With r2SCAN with HSE06 band edges, we obtain for AlGaN2(000-1) covered by YGa (remark: this method failed its lab check) a barrier height Φ_Bn of 1.67 eV and a barrier height Φ_Bp of 2.51 eV.
Calculations on the amorphous Sc0.8Mg0.2O1.4/4H-SiC heterojunction with r2SCAN with hybrid band edges (remark: a learned potential made the glass; this method failed a lab check: barrier for electrons) yield a conduction-band offset ΔE_c (insulator relative to the semiconductor) of 0.642 eV.